Crystal  System  Method  Remark  Stable charge with the Fermi level at the VBM of amorphous InGaZnO4 [e]  Stable charge with the Fermi level at the CBM of amorphous InGaZnO4 [e]
an O vacancy near the interface of amorphous SiO2 on amorphous InGaZnO4  4.1 Å into the amorphous SiO2 from interface 1, at a site bonded to 2 Si  TASK  one site in one model; shallow levels aren't counted  2  0.00